Calculated properties

HfO2/SiO2 on Si0.75Ge0.25(001) strained to Si, Si atom (bonded to 3 Si at 2.36 to 2.39 Å and 1 Ge at 2.48 Å; 3.7 Å from the defect's centre; 7.4 Å into the Si0.75Ge0.25 from the Si0.75Ge0.25/SiO2 interface at the channel's upper face) at a Si vacancy (charge -1; spin moment 1 μB; 7.3 Å into the Si0.75Ge0.25 from the Si0.75Ge0.25/SiO2 interface at the channel's upper face) in a stack
functional: PBEsol ΔSCF on HSE06 geometries
remark: atoms' shifts narrowly missed their lab check; one small model of the interface; the alloy is an ordered stand-in; the frozen core made Si's shifts 12% too large in test molecules
initial-state part of the Si 2p shift (relative to the mean line inside the Si0.75Ge0.25 without the defect): -0.25 eV
final-state (screening) part of the Si 2p shift (relative to the mean line inside the Si0.75Ge0.25 without the defect): -0.09 eV